Calculated properties

| formula | symmetry | case | theory | surface energy [J/m2] |
|---|---|---|---|---|
| (1 0 0)-oriented Mo2 Ta5 surface | I4/mmm | 8.1 Å thin film | r²SCAN | 3.11 |